compound, symmetry, theory, remark, result, observed
Ge2C3, R3m, LDA, -, calculated energy band gap 0.32 eV, -
AgAu2Al, P63/mmc, r²SCAN, -, average volume per atom 17.9 Å³/atom, -
MgHgZn2Se4, P-4m2, GGA-PBEsol, without LO-TO splitting, maximum zone-center phonon frequency (no LO-TO splitting) 314 cm⁻¹, -
BaAu2In, R-3m, HSE, without LO-TO splitting, maximum zone-center phonon frequency (no LO-TO splitting) 143 cm⁻¹, -
MgY2Al, Fm-3m, GGA-PBEsol, -, average DOS within approximately ±0.2 eV of the Fermi level 0.594 states/eV per atom; average band velocity magnitude at EF 3.356 10⁵ m/s; isotropic shear modulus μ (Hill approximation) 37.55 GPa; VRH Young's modulus 92.70 GPa; elastic stiffness constant C11 81.91 GPa; elastic stiffness constant C12 46.29 GPa, -
Au2AgSn2, P-3m1, GGA-PBEsol, -, average volume per atom 21.9 Å³/atom, -
MoVB4, Immm, r²SCAN, -, average volume per atom 8.3 Å³/atom, -
CdAs2, Pna21, r²SCAN, -, crystallographic density Dx 5.279 g/cm^3; mean nearest-neighbour (NN) spacing 2.484 Å; unit-cell parameter a 10.37 Å; b-axis lattice constant 5.704 Å; unit-cell parameter c 5.580 Å; average As-site bond length (2 nearest neighbors) 2.429 Å, "CdAs2 (tetragonal, I4122): density = 5.8 g/cm³"
KIrS2, R3m, PET-OMAD-S+D3(BJ) (machine-learned potential), -, ΔHf -0.90 eV per atom, -
CuPtF6, R-3, LDA+SOC, -, average DOS within approximately ±0.2 eV of the Fermi level 0.683 states/eV per atom; maximum spin magnetic moment on a single atom 0.618 μ_B; highest atom-resolved orbital moment mL in absolute value 0.068 μ_B, -
Sn4PbSi3, R3m, HISS, -, elastic stiffness constant C33 128.6 GPa; elastic stiffness constant C44 32.63 GPa; Hill-averaged Poisson ratio 0.243; longitudinal sound speed in the polycrystalline material 4.386 km s⁻¹; vt (polycrystal) 2.555 km s⁻¹; Debye temperature (elastic) 274.2 K, -
CdZn3Se2Te2, Cm, Stillinger-Weber (force field), without LO-TO splitting, maximum zone-center phonon frequency (no LO-TO splitting) 305 cm⁻¹, -